r2SCAN meta-GGA predicts that the (010) facet of monoclinic S₂Sr [C2/c] (slab thickness = 11.2 Å) has an ionization energy of 4.38 eV. HSE06 hybrid DFT gives delta′-NNb [P6₃/mmc] a density of states within about 0.4 eV of the Fermi energy of 0.140 states/eV per atom.